DFT results

According to TM, Be substituting for Bi (6-fold site) in BiNbO4 (P-1) (1 in 4) (remark: doubtful) has a total spin moment per cell of 0.999 Bohr magnetons and a largest on-site spin moment of 0.168 Bohr magnetons. At the HSE level, the (110) surface plane of tetragonal InGaBi$_{2}$ (I-42d) (slab thickness = 9.2 Å) shows a calculated VBM–CBM gap of 0.55 eV. According to PBEsol+U, $\mathrm{W_{V}}$ in monoclinic CaV$_{2}$O$_{6}$ (C2/m) (1 out of 6) has a calculated widest gap in the density of states around E$_{F}$ of 2.546 eV and a calculated gap between the highest occupied and lowest unoccupied levels of 0.246 eV. According to r²SCAN+SOC, tetragonal CaLa$_{2}$Pd$_{2}$ (P4/mbm) has a near-Fermi-level density of states (DOS, window half-width ≈ 0.4 eV) of 0.846 states/eV per atom. According to GGA-PBEsol, monoclinic ScRh$_{4}$ (C2/m) has a near-Fermi-level density of states (DOS, window half-width ≈ 0.4 eV) of 1.038 states/eV per atom. At the HSE level, the (10-10) surface plane of rhombohedral Pd$_{2}$NiAu (R-3m) (slab thickness = 5.6 Å) shows an electron work function of 4.79 eV. According to HSE, Y substituting for Lu in Sr2LuBiO6 (P21/c) (1 in 4) (remark: doubtful: it includes the strain energy of another functional's geometry) has a substitutional energy of -0.07 eV. At the HSE level, tetragonal Cs$_{3}$FeBr$_{5}$ (I4/mcm) shows an a-axis lattice constant of 9.844 angstrom and a unit cell dimension c of 15.36 angstrom. Experiment gives Cs3FeBr5 (I4/mcm) a = 9.6, c = 15.35 Å (Cs3CoCl5 type, powder, X-ray diffraction). At the DFT-LDA level, the (11-20) surface plane of trigonal NiAgBi$_{2}$ (P-3m1) (slab thickness = 12.9 Å) shows an electron work function of 4.39 eV. At the HSE level, a neutral Se vacancy (site 4 of 5) in SnGe7Se7Te (Pmm2) (32-atom cell) shows a calculated widest gap in the density of states around E$_{F}$ of 0.458 eV and a calculated gap between the highest occupied and lowest unoccupied levels of 0.000 eV. At the r²SCAN level, $\mathrm{P_{Se}}$ (site 1 of 4) in rhombohedral HgZn$_{4}$SSe$_{4}$ (R3m) (1 out of 12) shows an a-axis lattice constant of 3.998 angstrom, a unit cell dimension c of 49.97 angstrom, an average distance from the impurity site to the 4 nearest atoms of 2.305 angstrom and a per-atom volume change ΔV/V$_{0}$ of -1.018 %. According to r²SCAN, monoclinic Cu$_{3}$AgP$_{4}$Se$_{4}$ (Pm) has a near-Fermi-level density of states (DOS, window half-width ≈ 0.4 eV) of 0.178 states/eV per atom and an excess enthalpy over a mechanical mixture of Pnma CuPSe and Pnma AgPSe of 10.64 meV/atom.